formula  space group  system  theory  electron affinity [eV]
AuSbS2(100)  P-1  slab thickness = 10.7 Å  r²SCAN  4.24
GaB2P2Sb(11-20)  P3m1  slab thickness = 3.6 Å  GGA-PBEsol  4.10
Cd2Zn3S3Se2  Imm2  (100) surface, 7.9 Å film  HSE  3.67
In5NP2As2(010)  Cm  slab thickness = 4.1 Å  HISS  3.38
Ra2SrPo3(10-10)  P-3m1  slab thickness = 17.4 Å  TM  3.36
CdMn2Br6  P-31m  2D form, 1 layer thick  r²SCAN+rVV10  3.77
Li2YO6I(11-20)  R-3  slab thickness = 5.1 Å  r²SCAN  4.67
AlBAs2(100)  P-4m2  slab thickness = 16.4 Å  HSE  4.33